DFT results

Task: estimate the rev-vdW-DF2 result for Li2IrSb [F-43m] (remark: without LO-TO splitting).
Answer: highest zone-center phonon frequency 385 cm⁻¹

Task: estimate the PET-OMAD-S (machine-learned potential) result for Cs2RbTlCl4 [I4/mmm] (+2% uniaxial strain along [001]) (remark: without LO-TO splitting).
Answer: highest zone-center phonon frequency 131 cm⁻¹

Task: estimate the DFT-PBEsol result for orthorhombic CaI4Sr [Cmmm, #65] (remark: without LO-TO splitting).
Answer: highest zone-center phonon frequency 174 cm⁻¹

Task: estimate the HSE12s result for rock-salt scandium monoselenide (+2% (001) biaxial strain) (remark: without LO-TO splitting).
Answer: highest zone-center phonon frequency 261 cm⁻¹

Q: What does r²SCAN+D4 give for tetragonal Ca2NaP2Rb [P4mm, #99] (remark: without LO-TO splitting)?
A: The highest zone-center phonon frequency is 266 cm⁻¹.

Task: estimate the PET-MAD-S 1.6+D3(BJ) (machine-learned potential) result for monoclinic As3BrZn2 [C2/c, #15] (remark: without LO-TO splitting).
Answer: highest zone-center phonon frequency 269 cm⁻¹

Task: estimate the PET-OMAD-S (machine-learned potential) result for CaIrGaAl [R3m] (remark: without LO-TO splitting).
Answer: highest zone-center phonon frequency 353 cm⁻¹

Task: estimate the DFT-r2SCAN result for Ga7P3Bi2Sb2 [R3m] (remark: without LO-TO splitting).
Answer: highest zone-center phonon frequency 354 cm⁻¹

Task: estimate the DFT-r2SCAN result for BaLaNi2P2 [P-3m1] (remark: without LO-TO splitting).
Answer: highest zone-center phonon frequency 296 cm⁻¹

Q: What does DFT-HSE06 give for rhombohedral Ba3Bi2Ca3H3Sb [R32, #155] (4 GPa) (remark: without LO-TO splitting)?
A: The highest zone-center phonon frequency is 1001 cm⁻¹.

Task: estimate the MACE-MPA-0 (machine-learned potential) result for trigonal Ag2As4Ba3Cd2 [P-3m1, #164] (remark: without LO-TO splitting).
Answer: highest zone-center phonon frequency 155 cm⁻¹

Task: estimate the DFT-HSE06 result for tetragonal CdGeSe2 [P4/mmm, #123] (remark: without LO-TO splitting).
Answer: highest zone-center phonon frequency 154 cm⁻¹